DFT results

At the r²SCAN, of the electrons alone, at long wavelengths level, tetragonal thallium perrhenate shows a birefringence of 0.033 and an optical refractive index of 1.942.
According to r²SCAN+rVV10, RbScZnPo₃ (No. 63) has a maximum eigenvalue of the hole effective-mass tensor of 1.85 m_e, an energy separation between the highest and second-highest valence bands at the VBM k-point of 0.22 eV, a minimum energy separation to the next conduction band for states near the CBM of 0.06 eV and a minimum splitting between the top two valence bands near the VBM of 0.13 eV.